DFT results

* amorphous InGaZnO4, O atom (bonded to 1 In and 3 Zn at 1.97 to 2.13 Å), defect-free, quenched sample 5: HSE06 on r2SCAN geometries (remark: such values missed their lab check; a learned potential made the glass) ¹⁷O quadrupole coupling constant (C_Q) 1.00 MHz